Crystal  Space group  Case  Method  Remark  Indium-115 isotropic HFC constant [MHz]  ¹¹⁵In dipolar hyperfine coupling T (A∥ = A_iso + 2T) [MHz]
indium gallium zinc oxide InGaZnO4  P2/m, #10  O self-interstitial neighboring Sn substituting for Ga, Ga and Zn ordered in rows, charge 0, spin 1/2, about C1 symmetry, nucleus: In with 6 O at 2.14 to 2.22 Å, 4.04 Å from the atom with the most spin  r2SCAN on HSE06 geometries  this charge is never the stable one; the isotropic part lacks core polarization  -20.9  1.77
bixbyite In2O3  Ia-3  Sn on In's site next to a vacancy of In, charge -1, spin 1/2, on the In site with 6 O at a mean 2.18 Å and the In site with 6 O at a mean 2.19 Å, about C1 symmetry, nucleus: In with 6 O at 2.11 to 2.24 Å, 2.23 Å from the atom with the most spin  HSE06  this charge is never the stable one; the isotropic part lacks core polarization  -143  0.57
zincblende InP  -  vacant In site, charge -2, spin 1/2, about C3v symmetry, nucleus: In with 4 P at 2.56 Å, 6.36 Å from the atom with the most spin, mean of 3 alike  DD-PBE0 on HSE06 geometries  the isotropic part lacks core polarization  5.20  3.45